Computed values

Compound & Case & Functional & Remark & Si–Si interatomic distance in the product geometry, shorter of the two new bonds [Å] & Final-state Si–Si bond length for the longer of the two newly formed bonds [Å] \\
\hline
adsorbate-free 2×1-reconstructed Si(001) surface in a 4-dimer simulation cell & reaction Si2H6(g) → SiH3* + SiH3* (dissociative adsorption; the two halves go to facing atoms of two dimer rows) at whichever two nearby dimer atoms give the lowest path (bare Si and bare Si), 1.18 nm² cell & r2SCAN+rVV10 & a state with two lone dangling bonds may have a lower, spin-polarized form; its electronic state is in doubt & 2.34 & 2.35 \\
otherwise H-covered 4H-SiC(000-1) with bilayer steps & reaction SiCl2(g) → SiCl2* (addition to dangling bonds; the Si atom bridges the two sites) at two neighbouring atoms of a step's edge (bare Si and bare Si), 2.62 nm² cell & r2SCAN+rVV10 & - & 2.43 & 2.43 \\